With WC, we obtain for ScCu2GaO4 (P-3m1) (at 4 GPa) a calculated band gap of 1.12 eV.

With HSE06, we obtain for HfZrInGa (P4mm) a calculated band gap of 0.00 eV.

With HISS, we obtain for ZrTiSe4 (P-1) (remark: doubtful: this method may have relaxed the cell to another structure than the given one) a calculated band gap of 1.33 eV.

With r2SCAN, we obtain for BeCd4Se5 (I-4) a calculated band gap of 1.49 eV.